Simulation summary

lone Al adatom on 3% biaxially compressed Rh(111); RPBE (remark: not checked against measurements); hopping diffusion barrier E$_{hop}$ along the lowest-barrier direction 0.148 eV